Computed values

Formula	System	Theory	Remark	Result
wurtzite-type GaN with zinc substituted on 25% and zirconium on 25% of the cation sites	stress-free, one quasi-random Ga24Zn12Zr12N48 cell	PBEsol	not checked against measurements	basal-plane static dielectric constant at fixed strain 12.71; ε_zz (static, z ∥ c) at constant strain 24.59
wurtzite GaN with Sc on 33.3% of the cation sites	stress-free, one quasi-random Ga32Sc16N48 cell	r²SCAN	not checked against measurements	basal-plane static dielectric constant at fixed strain 10.71; ε_zz (static, z ∥ c) at constant strain 13.19
wurtzite-type AlN with magnesium substituted on 16.7% and titanium on 16.7% of the cation sites	(0001) film at +3% biaxial strain, one quasi-random Al32Mg8Ti8N48 cell	LDA	not checked against measurements	basal-plane static dielectric constant at fixed strain 10.27; ε_zz (static, z ∥ c) at constant strain 15.20
wurtzite Al0.75Sc0.25N with Ca on 4.17% of the cation sites and Si on 4.17% of the cation sites	stress-free, one quasi-random Al32Sc12Si2Ca2N48 cell	PBEsol	-	basal-plane static dielectric constant at fixed strain 9.91; ε_zz (static, z ∥ c) at constant strain 13.26
Ce-doped wurtzite Zn0.67Mg0.33O with Ce on 4.17% of cation sites and charge-compensating vacancies on 4.17% of cation sites	stress-free, one quasi-random Zn28Mg16Ce2O48 cell	PBEsol	not checked against measurements	basal-plane static dielectric constant at fixed strain 8.66; ε_zz (static, z ∥ c) at constant strain 12.27
wurtzite AlN with Ca on 16.7% of the cation sites and Hf on 16.7% of the cation sites	stress-free, one quasi-random Al32Ca8Hf8N48 cell	r²SCAN	-	basal-plane static dielectric constant at fixed strain 9.68; ε_zz (static, z ∥ c) at constant strain 12.86
wurtzite-type GaN with magnesium substituted on 16.7% and hafnium on 16.7% of the cation sites	stress-free, one quasi-random Ga32Mg8Hf8N48 cell	r2SCAN+rVV10	not checked against measurements	basal-plane static dielectric constant at fixed strain 10.16; ε_zz (static, z ∥ c) at constant strain 12.33
Gd-doped wurtzite Al0.83Sc0.17N with Gd on 8.33% of cation sites	stress-free, one quasi-random Al36Sc8Gd4N48 cell	r²SCAN	-	basal-plane static dielectric constant at fixed strain 9.43; ε_zz (static, z ∥ c) at constant strain 12.22
wurtzite ZnS	stress-free	HSE06	not checked against measurements	basal-plane static dielectric constant at fixed strain 8.09; ε_zz (static, z ∥ c) at constant strain 8.61; ion-clamped dielectric constant perpendicular to c 5.07; ε_zz^∞ (z ∥ c) 5.16
Lu-doped wurtzite Al0.67Sc0.33N with Lu on 8.33% of cation sites	stress-free, one quasi-random Al28Sc16Lu4N48 cell	PBEsol	-	basal-plane static dielectric constant at fixed strain 10.38; ε_zz (static, z ∥ c) at constant strain 14.79
wurtzite-type GaN with zinc substituted on 12.5% and hafnium on 12.5% of the cation sites	stress-free, one quasi-random Ga36Zn6Hf6N48 cell	PBEsol	not checked against measurements	basal-plane static dielectric constant at fixed strain 11.11; ε_zz (static, z ∥ c) at constant strain 13.99
wurtzite Al0.83Sc0.17N with In on 16.7% of the cation sites	stress-free, one quasi-random Al32Sc8In8N48 cell	r2SCAN+rVV10	-	basal-plane static dielectric constant at fixed strain 9.25; ε_zz (static, z ∥ c) at constant strain 11.26
wurtzite-type AlN with magnesium substituted on 12.5% and zirconium on 12.5% of the cation sites	stress-free, one quasi-random Al36Mg6Zr6N48 cell	r2SCAN+rVV10	-	basal-plane static dielectric constant at fixed strain 9.00; ε_zz (static, z ∥ c) at constant strain 12.75
wurtzite-type AlN with zinc substituted on 16.7% and zirconium on 16.7% of the cation sites	(0001) film at +1% biaxial strain, one quasi-random Al32Zn8Zr8N48 cell	r2SCAN+rVV10	not checked against measurements	basal-plane static dielectric constant at fixed strain 10.22; ε_zz (static, z ∥ c) at constant strain 14.36
wurtzite GaN with Li on 12.5% of the cation sites and Hf on 25% of the cation sites	stress-free, one quasi-random Ga30Hf12Li6N48 cell	r²SCAN	not checked against measurements	basal-plane static dielectric constant at fixed strain 10.64; ε_zz (static, z ∥ c) at constant strain 16.20
wurtzite GaN with La on 16.7% of the cation sites	(0001) film at +3% biaxial strain, one quasi-random Ga40La8N48 cell	r²SCAN	not checked against measurements	basal-plane static dielectric constant at fixed strain 14.03; ε_zz (static, z ∥ c) at constant strain 14.98
La-doped wurtzite Al0.67Sc0.33N with La on 8.33% of cation sites	(0001) film at -2% biaxial strain, one quasi-random Al28Sc16La4N48 cell	r²SCAN	not checked against measurements	basal-plane static dielectric constant at fixed strain 11.24; ε_zz (static, z ∥ c) at constant strain 14.19
wurtzite Al0.67Sc0.33N with Ga on 8.33% of the cation sites	(0001) film at -2% biaxial strain, one quasi-random Al28Sc16Ga4N48 cell	r2SCAN+rVV10	not checked against measurements	basal-plane static dielectric constant at fixed strain 9.39; ε_zz (static, z ∥ c) at constant strain 11.72
wurtzite-type AlN with calcium substituted on 8.33% and titanium on 8.33% of the cation sites	(0001) film at -2% biaxial strain, one quasi-random Al40Ca4Ti4N48 cell	r²SCAN	not checked against measurements	basal-plane static dielectric constant at fixed strain 8.75; ε_zz (static, z ∥ c) at constant strain 10.98
wurtzite-type AlN with zinc substituted on 8.33% and zirconium on 8.33% of the cation sites	(0001) film at 0% biaxial strain, one quasi-random Al40Zn4Zr4N48 cell	PBEsol	not checked against measurements	basal-plane static dielectric constant at fixed strain 9.39; ε_zz (static, z ∥ c) at constant strain 12.59
wurtzite AlN with Sc on 33.3% of the cation sites	(0001) film at +2% biaxial strain, one quasi-random Al32Sc16N48 cell	LDA	not checked against measurements	basal-plane static dielectric constant at fixed strain 10.06; ε_zz (static, z ∥ c) at constant strain 16.45
wurtzite Al0.83Sc0.17N with Lu on 12.5% of the cation sites	stress-free, one quasi-random Al34Sc8Lu6N48 cell	PBEsol	-	basal-plane static dielectric constant at fixed strain 9.73; ε_zz (static, z ∥ c) at constant strain 13.19
B-doped wurtzite Al0.67Sc0.33N with B on 4.17% of cation sites	stress-free, one quasi-random Al30Sc16B2N48 cell	r²SCAN	-	basal-plane static dielectric constant at fixed strain 9.80; ε_zz (static, z ∥ c) at constant strain 14.81
Si-doped wurtzite AlN with Si on 6.25% of cation sites and charge-compensating vacancies on 2.08% of cation sites	(0001) film at -2% biaxial strain, one quasi-random Al44Si3N48 cell	r2SCAN+rVV10	not checked against measurements	basal-plane static dielectric constant at fixed strain 7.65; ε_zz (static, z ∥ c) at constant strain 8.97